Computed values

Within r²SCAN+U, MnCr2O8 (P-3) is found to have a density of 3.21 g/cm³ and an energy above competing phases of 61 meV/atom.